[CCSD(T)//ωB97X-D3(BJ)] gas-phase dissociative electron attachment e⁻ + AlMe2(NMe3) → AlMe2⁻ + NMe3 (remark: not checked against measurements): thermochemical threshold energy at 0 K = 0.11 eV
[ωB97M-V//ωB97X-D3(BJ)] gas-phase dissociative ionization e⁻ + AsH2(OEt) → AsH2⁺ + OEt + 2 e⁻ (remark: not checked against measurements; a structure keeps a stray imaginary mode): thermochemical threshold energy at 0 K = 12.07 eV
[r2SCAN-D4//ωB97X-D3(BJ)] gas-phase dissociative ionization e⁻ + RhCp(py) → RhCp + pyridine⁺ + 2 e⁻, py: pyridine (remark: not checked against measurements): thermochemical threshold energy at 0 K = 11.11 eV
[ωB97M-V//ωB97X-D3(BJ)] gas-phase dissociative ionization e⁻ + BH(NMe2) → BH⁺ + NMe2 + 2 e⁻ (remark: not checked against measurements): thermochemical threshold energy at 0 K = 14.31 eV
[B2GP-PLYP-D3(BJ)//ωB97X-D3(BJ)] the gas-phase dissociative ionization e⁻ + Nb(NtBu)Cl → Nb(NtBu)⁺ + Cl + 2 e⁻ (remark: not checked against measurements): thermochemical threshold energy at 0 K = 11.20 eV
[B2GP-PLYP-D3(BJ)//ωB97X-D3(BJ)] gas-phase dissociative ionization e⁻ + Me2S2 → SMe⁺ + SMe + 2 e⁻, parent molecule: dimethyl disulfide (remark: not checked against measurements): thermochemical threshold energy at 0 K = 11.77 eV
[r2SCAN-D4//ωB97X-D3(BJ)] dissociative ionization of gaseous Mo(CO)4(NH3) to Mo(CO)3(NH3)⁺ + CO + 2e⁻ by electron impact (remark: not checked against measurements): thermochemical threshold energy at 0 K = 9.10 eV
[B2GP-PLYP-D3(BJ)//ωB97X-D3(BJ)] the gas-phase ion-pair formation e⁻ + ZrHF → ZrH⁺ + F⁻ + e⁻ (remark: not checked against measurements): thermochemical threshold energy at 0 K = 9.97 eV
[B2GP-PLYP-D3(BJ)//ωB97X-D3(BJ)] FeBr + O⁺ + 2e⁻ channel in the electron ionization of gas-phase FeOBr (remark: not checked against measurements; a ground state's spin is unsure): thermochemical threshold energy at 0 K = 18.31 eV
[ωB97M-V//ωB97X-D3(BJ)] the gas-phase dissociative electron attachment e⁻ + ZnEt(OMe) → Zn(OMe) + C2H5⁻ (remark: not checked against measurements): thermochemical threshold energy at 0 K = 3.21 eV
[ωB97M-V//ωB97X-D3(BJ)] the gas-phase dissociative electron attachment e⁻ + PH2 → PH + H⁻ (remark: not checked against measurements): thermochemical threshold energy at 0 K = 2.54 eV
[ωB97M-V//ωB97X-D3(BJ)] loss of O⁻ from CrO2Cl(NH2) on gas-phase electron attachment to leave neutral CrOCl(NH2) (remark: not checked against measurements; unsure, as CCSD(T) disagrees; the double hybrid and the other functionals disagree): thermochemical threshold energy at 0 K = 2.44 eV
[PBE0-D3(BJ)//ωB97X-D3(BJ)] the gas-phase dissociative ionization e⁻ + AlF(NH2) → Al(NH2) + F⁺ + 2 e⁻ (remark: not checked against measurements): thermochemical threshold energy at 0 K = 22.32 eV
[r2SCAN-D4//ωB97X-D3(BJ)] gas-phase dissociative ionization e⁻ + HfCp2(NH2) → HfCp2⁺ + NH2 + 2 e⁻ (remark: not checked against measurements): thermochemical threshold energy at 0 K = 9.82 eV
[PBE0-D3(BJ)//ωB97X-D3(BJ)] electron-impact fragmentation of SiFCl3 gas into the cation SiFCl2⁺ and the atomic anion Cl⁻ (remark: not checked against measurements): thermochemical threshold energy at 0 K = 9.42 eV
[ωB97M-V//ωB97X-D3(BJ)] As(CF3) + H⁺ + 2e⁻ channel in the electron ionization of gas-phase AsH(CF3) (remark: not checked against measurements): thermochemical threshold energy at 0 K = 16.40 eV